Simulation summary

Q: What does r²SCAN+rVV10 give for HfO2 in the polar orthorhombic Pca2_1 structure with V replacing 12.5% of the cations and 3.12% of the cation sites left empty for charge compensation (fully relaxed Hf27V4O64 supercell, one special quasi-random structure)?
A: The density is 9.482 g/cm³ and the effective polar phonon frequency is 288 cm-1.

Q: What does harmonic transition-state theory on RPBE//rev-vdW-DF2 give for the reaction AlHCl2* → AlHCl* + Cl* on Mo(110) (remark: no saddle was found on the path)?
A: The log10 of the forward rate constant in s⁻¹ (200 °C) is 13.0, the log10 of the forward rate constant in s⁻¹ (300 °C) is 13.1, the log10 of the forward rate constant in s⁻¹ (400 °C) is 13.1, the log10 of the backward rate constant in s⁻¹ (300 °C, per site at unit coverages) is 6.0 and the log10 of the reaction probability per collision from the gas (300 °C) is 0.0.

Task: estimate the r²SCAN+rVV10 result for wurtzite Ga0.75Sc0.25N with B on 8.33% of the cation sites (stress-free, one quasi-random Ga32Sc12B4N48 cell, lowest unconstrained path found for polarization reversal in 48 formula units).
Answer: volume per cation site (at the transition state) 23.35 Å³, c/a ratio (at the transition state) 1.551 and computed band gap (at the transition state) 2.6 eV

Q: What does LAK with a full core hole on r²SCAN geometries give for an O atom (neighbours Zn at 1.89 Å (which has 3 O), Zn at 2.05 Å (5 O), Zn at 2.06 Å (4 O), Zn at 2.15 Å (4 O); 2.86 Å from the defect) at an O vacancy (charge 0; the missing O was bonded to 4 Zn; nearest metals Zn at 1.7 Å, Zn at 1.8 Å, Zn at 2.0 Å, Zn at 2.1 Å and Zn at 2.8 Å) in amorphous In-Ga-Zn-O (In:Ga:Zn = 1:1:4) (1 eV broadening applied, energy calibrant: measured ZnO peak) (remark: not checked against measurements; a learned potential made the glass)?
A: The peak cross-section of the O K-edge absorption (1st of 4 peaks) is 1.00 Mb, the peak cross-section of the O K-edge absorption (2nd of 4 peaks) is 0.73 Mb, the peak cross-section of the O K-edge absorption (3rd of 4 peaks) is 0.68 Mb and the peak cross-section of the O K-edge absorption (4th of 4 peaks) is 0.45 Mb.